Task: estimate the DFT-r2SCAN result for FrCuO2 (Cmcm).
Answer: energy separation ΔE to the next valence band 0.02 eV